Calculated properties

[MACE-MPA-0 (machine-learned potential)] orthorhombic MgKHBr₂ (Pmmm, no. 47): volume = 23.9 Å3/atom